Simulation summary

OH-terminated α-cristobalite SiO$_2$(101) with 4.9 single Si-OH groups per nm², band of the Si-O stretch of O bonded to Hf and Si (mixed with the Hf-O stretch of O bonded to Hf and Si; one mode per cell) at the reacting site after the step O-HfCl3* + H2Se → O-HfCl2(SeH)* + HCl (earlier: HfCl4 binds at O-H and loses Cl as HCl), in-plane cell area of 1.6 nm² by r2SCAN+rVV10 (remark: not checked against measurements; the product may have lower forms) → IR intensity per cell with the field normal to the surface 320 km/mol
clean Si(001)-2×1, band of the As-H stretch of AsH2 bonded to Si (the lower in wavenumber of 2 such; one mode per cell) at the reacting site after the step AsH3(g) → AsH2* + H* (at the two atoms of one dimer (bare Si and bare C)), 2.4 nm² cell by rev-vdW-DF2 (remark: not checked against measurements; the product may have lower forms) → IR intensity per cell with the field normal to the surface 2.9 km/mol